| Compound | Space group | Case | Functional | Remark | Result |
|---|---|---|---|---|---|
| Al3Zr | I4/mmm | Cl on Al's site, the 4d Al site, D023 structure | r²SCAN | not checked against measurements | E_f − E_f,min for Cl sites, Al-rich limit bounded by zero native defect formation energy 2.26 eV; E_f − E_f,min for Cl sites, Zr-rich limit bounded by zero native defect formation energy 0.13 eV; ΔE_f relative to the most stable Cl site (midpoint chemical potentials) 0.39 eV |
| Si2 Ti1 | Fddd, orthorhombic | off-center Cl on Ti's site, a < b < c | GGA-PBEsol | not checked against measurements | E_f − E_f,min for Cl sites, Ti-rich limit bounded by zero native defect formation energy 5.18 eV; E_f − E_f,min for Cl sites, Si-rich limit bounded by zero native defect formation energy 0.00 eV; ΔE_f relative to the most stable Cl site (midpoint chemical potentials) 2.53 eV |